DFT results

Formula & Space group & System & Functional & Remark & E_f [eV] \\
\hline
yttrium scandium aluminum nitride YSc₄AlN₆ & P3m1, #156 & neutral antisite yttrium on the aluminum sublattice (YAl), supercell size: 48 atoms, reference: pure elements & r2SCAN+D3(BJ)-ATM & - & -0.34 \\
Nb₂Rh₉Zn intermetallic & P4/mmm, #123 & neutral antisite niobium on the zinc sublattice (NbZn), supercell size: 48 atoms, reference: pure elements & PET-OMat-S (machine-learned potential) & - & -1.40 \\
Ga₆Al₂N₅As₃ & P1, #1 & neutral antisite gallium on the aluminum sublattice (GaAl) (next to 4 N), supercell size: 32 atoms, reference: pure elements & PET-MAD-S 1.6 (machine-learned potential) & - & 1.44 \\
beryllium silver vanadium oxide BeAgVO₄ & I4̄, #82 & neutral interstitial beryllium (Beᵢ), supercell size: 35 atoms, reference: pure elements & DFT-r2SCAN & - & -0.59 \\
Pb₄Sn₃S₄Se₃ & Cm, #8 & neutral selenium monovacancy (VSe) (site 2 of 3), supercell size: 42 atoms, reference: pure elements & PET-OMAD-S (machine-learned potential) & - & 1.80 \\
indium gallium aluminum arsenide InGa₄AlAs₆ & Pm, #6 & neutral indium monovacancy (VIn), supercell size: 48 atoms, reference: pure elements & r2SCAN+D3(BJ) & - & 3.39 \\
In4Al2P3As3 & Pmm2 & neutral As-on-In antisite (site 3 of 4), 24-atom cell, from the pure elements & DFT-PBEsol & - & 1.66 \\
hafnium titanium molybdenum nitride Hf₂TiMo₃N₆ & P1, #1 & neutral hafnium monovacancy (VHf) (site 1 of 2), supercell size: 36 atoms, reference: pure elements & optPBE-vdW & doubtful: it includes the strain energy of another functional's geometry & 3.72 \\
In₇PAs₄Sb₂ & R3m, #160 & neutral indium monovacancy (VIn) (site 7 of 7), supercell size: 42 atoms, reference: pure elements & SevenNet-0+D3(BJ) (machine-learned potential) & - & 2.42 \\
K7NbAs4 & Pmn21 & neutral K vacancy (11-fold site), 24-atom cell, from the pure elements & DFT (LDA) & doubtful: it includes the strain energy of another functional's geometry & 1.44 \\
Y₅TeSe₅ & P1̄, #2 & neutral yttrium monovacancy (VY) (site 2 of 3), supercell size: 33 atoms, reference: pure elements & PET-MAD-S 1.6 (machine-learned potential) & - & 1.28 \\
La₂PtAl₃ intermetallic & R3̄m, #166 & neutral nitrogen in an interstitial position (Nᵢ), supercell size: 24 atoms, reference: pure elements & DFT-PBEsol & - & -0.79 \\
TiRuRhIn intermetallic & F4̄3m, #216 & neutral antisite titanium on the indium sublattice (TiIn), supercell size: 32 atoms, reference: pure elements & OFR2 & doubtful: it includes the strain energy of another functional's geometry & -0.80 \\
LiNbIrAl intermetallic & F4̄3m, #216 & neutral antisite lithium on the iridium sublattice (LiIr), supercell size: 32 atoms, reference: pure elements & DFT-HSE06 & doubtful: it includes the strain energy of another functional's geometry & 6.06 \\
Sc₂Bi₃SbTe₉ & P1, #1 & neutral antisite antimony on the bismuth sublattice (SbBi) (site 3 of 3), supercell size: 30 atoms, reference: pure elements & r2SCAN+D3(BJ) & - & 0.30 \\
palladium copper gallium arsenide Pd₄CuGaAs & P4/mmm, #123 & neutral helium in an interstitial position (Heᵢ), supercell size: 28 atoms, reference: pure elements & PET-MAD-S 1.6 (machine-learned potential) & - & 1.42 \\
La₃PSe₂ & P3̄m1, #164 & neutral nitrogen in an interstitial position (Nᵢ), supercell size: 24 atoms, reference: pure elements & PET-OMat-S (machine-learned potential) & - & -0.62 \\
Ba₄SbSe₂Br & I4/mmm, #139 & neutral barium monovacancy (VBa) (next to 2 Br, 2 Sb and 2 Se), supercell size: 32 atoms, reference: pure elements & DFT-PBEsol & - & 4.00 \\
lanthanum manganese platinum arsenide La₂MnPt₃As₄ & P4̄m2, #115 & neutral antisite platinum on the arsenic sublattice (PtAs) (site 3 of 3), supercell size: 30 atoms, reference: pure elements & r2SCAN+rVV10 & not the ground state; doubtful: it includes the strain energy of another functional's geometry & 1.15 \\
barium palladium boride BaPd₄B & Pnma, #62 & neutral interstitial palladium (Pdᵢ), supercell size: 24 atoms, reference: pure elements & PET-OMat-S (machine-learned potential) & - & 2.51 \\
CaMg5P4 & P-3m1 & neutral Mg vacancy (site 1 of 3), 40-atom cell, from the pure elements & PET-OMat-S (machine-learned potential) & - & 2.82 \\
tantalum niobium tungsten selenide TaNb₂WSe₈ & Pmm2, #25 & neutral interstitial tantalum (Taᵢ), supercell size: 24 atoms, reference: pure elements & r2SCAN+D3(BJ) & - & -0.46 \\
V15Ru & Pm-3m & neutral V vacancy (site 3 of 4), 32-atom cell, Ru-rich & DFT-HSE06 & doubtful: it includes the strain energy of another functional's geometry & 2.79 \\
MoCuAl₁₀ intermetallic & P1̄, #2 & neutral boron in an interstitial position (Bᵢ), supercell size: 36 atoms, reference: pure elements & SevenNet-0 (machine-learned potential) & - & 0.67 \\
TiSi2C3 & Cm & neutral Ti vacancy (site 2 of 2), 48-atom cell, from the pure elements & DFT-HSE06 & - & 6.81 \\
TiNbVSn & F-43m & neutral Nb-on-V antisite, 32-atom cell, from the pure elements & BEEF-vdW & doubtful: it includes the strain energy of another functional's geometry & 0.06 \\
TiWCo₃Al₃ intermetallic & P4̄m2, #115 & neutral cobalt monovacancy (VCo) (next to 4 Al, 4 Co and 4 W), supercell size: 32 atoms, reference: pure elements & r2SCAN+rVV10 & doubtful: it includes the strain energy of another functional's geometry & 2.20 \\
ordered Mg₀.₇₅Zn₀.₂₅Ga & P1̄, #2 & neutral antisite gallium on the zinc sublattice (GaZn), supercell size: 32 atoms, reference: pure elements & DFT-HSE06 & doubtful: it includes the strain energy of another functional's geometry & -0.07 \\
ZnTe₂V₂O₁₀ & P1̄, #2 & neutral oxygen monovacancy (v_O) (site 1 of 5), supercell size: 30 atoms, reference: pure elements & DFT-PBEsol & - & 3.66 \\
yttrium osmium silicide YOs₂Si₂ & I4/mmm, #139 & neutral interstitial osmium (Osᵢ), supercell size: 25 atoms, reference: pure elements & MACE-MPA-0 (machine-learned potential) & doubtful & 3.32 \\
Ca₂Mg₆Y intermetallic & P6/mmm, #191 & neutral antisite calcium on the magnesium sublattice (CaMg), supercell size: 27 atoms, reference: pure elements & SevenNet-l3i5 (machine-learned potential) & - & 0.46 \\
Au₅Ag₂ intermetallic & P1̄, #2 & neutral gold monovacancy (VAu) (next to 3 Ag and 9 Au), Ag-rich limit, 28-atom supercell & r2SCAN+D3(BJ)-ATM & doubtful: it includes the strain energy of another functional's geometry & 0.72 \\